Computed values

r²SCAN gives a neutral H interstitial defect (H_i) in Au2BaO2 in I4_1/amd (30 atoms per supercell, pure elements as reference) a formation energy of 0.73 eV.